Computed values

[PW91+SOC] SnSiGe2 (P3m1): density of electronic states g(E) within roughly 0.2 eV on either side of the Fermi level = 0.084 states/eV per atom
[MACE-MPA-0 (machine-learned potential)] SrBaLi8B4O12 (Cmmm, orthorhombic): frequency of the lowest Γ-point optical mode (negative values denote imaginary frequencies) = 71.90 cm⁻¹